Simulation summary

1. bare Mo(110) slab, Mo atom (bonded to 4 N, and to 3 Mo of the surface) of intact adsorbed Mo(NMe2)4, at a coverage of 0.89/nm²: r2SCAN on r2SCAN+rVV10 geometries (remark: partly dissociated, with a bond stretched by over 18%) Mo Bader charge (ground state) 1.11 e, QTAIM charge of Mo in the presence of the core hole, including the hole's charge 0.72 e, ΔN$_{Bader}$ of the adsorbate (core-hole state minus ground state, overestimates charge transfer) 1.21